We ran r2SCAN+rVV10, from the elastic constants on LuOI (R-3m) and found that its longitudinal sound speed of a polycrystal is 3.04 km/s, its shear sound speed of a polycrystal is 1.71 km/s and its Debye temperature from the elastic constants is 186 K.
We ran r2SCAN+rVV10, from the elastic constants on Cs4CdP2 (R-3m, No. 166) and found that its longitudinal sound speed of a polycrystal is 2.44 km/s, its shear sound speed of a polycrystal is 1.24 km/s and its Debye temperature from the elastic constants is 115 K.
We ran r2SCAN+U, from the elastic constants on MnF4 (I-42d, No. 122) and found that its longitudinal sound speed of a polycrystal is 1.75 km/s, its shear sound speed of a polycrystal is 1.23 km/s and its Debye temperature from the elastic constants is 142 K.
We ran r2SCAN, from the elastic constants on BaPtF6 (R-3, No. 148) and found that its longitudinal sound speed of a polycrystal is 3.52 km/s, its shear sound speed of a polycrystal is 2.02 km/s and its Debye temperature from the elastic constants is 273 K.
We ran r2SCAN, from the elastic constants on SrP5 (P21/m) and found that its longitudinal sound speed of a polycrystal is 4.79 km/s, its shear sound speed of a polycrystal is 2.77 km/s and its Debye temperature from the elastic constants is 308 K.
When DyWB4 (Pbam, No. 55) is calculated with r2SCAN, from the elastic constants, the longitudinal sound speed of a polycrystal is 7.07 km/s, the shear sound speed of a polycrystal is 4.52 km/s and the Debye temperature from the elastic constants is 673 K.